Within r2SCAN meta-GGA, Ra₃Pd₂AgCd₃ in P-62m, hexagonal is found to have a volume of 30 Å³/atom.

Within r2SCAN meta-GGA, KBaTiTaO₆ in R3m, rhombohedral is found to have a magnetic moment of 0.0 μB/atom.

Within HSE06 hybrid DFT, CuGaAlSbTe₂ in Imm2, orthorhombic is found to have a theoretical band gap of 1.0 eV.

Within r2SCAN meta-GGA, KInSbH in P3m1, trigonal is found to have a density of 4.09 g/cm³, an energy above competing phases of -15 meV/atom and a cohesive energy of 2.44 eV/atom.

Within r2SCAN meta-GGA, RbTa(PO₄)₂ in C2/c, monoclinic is found to have a density of 3.97 g/cm³, an energy above competing phases of -17 meV/atom and a cohesive energy of 5.86 eV/atom.

NiHg in Pm-3m was studied in r2SCAN meta-GGA, where its magnetic moment equals 0.0 μB/atom.

Within r2SCAN meta-GGA, HfRh₂Zn in Fm-3m, cubic is found to have a bulk modulus of 201 GPa.

ScAlCO in R-3m, rhombohedral was studied in r2SCAN meta-GGA, where its electronic permittivity equals 7.83, its lowest optical vibration equals 136 cm⁻¹, its highest vibration at Γ, with the longitudinal shift equals 784 cm⁻¹, its largest principal refractive index equals 2.89 and its largest principal Born charge of Sc equals 5.31 e.